First-principles data

formula	system	theory	mean length of the stretching bonds [Å]	Cartesian force constant between the bond's two atoms (along the bond) [eV/Å²]	share of the named motion in the band [%]
α-cristobalite SiO2(101) surface with 4.9 single silanol groups per nm²	band of the antisymmetric Ru-C stretch of CH bonded to two C and Ru (mixed with the skeletal bend at CH bonded to two C and Ru; one mode per cell) at the reacting site before the step O-Ru(C5H5)* + HCOOH → O-Ru(O2CH)* + CpH (earlier: RuCp2 binds at O-H and loses Cp as CpH), slab model with a cell area of 1.6 nm²	r2SCAN+rVV10	2.087	9.7	68